Calculated properties

When β-Si3N4(10-10) with 4.5 NH2 and 4.5 NH per nm², after adsorbing 6.0 HCl per nm² (1.32 nm² slab cell) is calculated with r2SCAN+rVV10, the mean QTAIM (Bader) atomic charge of added H bonded to 1 N is 0.47 e and the r(H-N), average bond length for added H atoms bonded to 1 N is 1.032 Å.
We ran r2SCAN+rVV10 on initially bare Ru(10-10), after adsorbing 4.4 F per nm² (0.92 nm² cell) (remark: its electronic state is in doubt; r2SCAN+rVV10's magnetism here may be an artefact) and found that its mean QTAIM (Bader) atomic charge of added F bonded to 2 Ru is -0.64 e and its r(F-Ru), average bond length for added F atoms bonded to 2 Ru is 2.096 Å.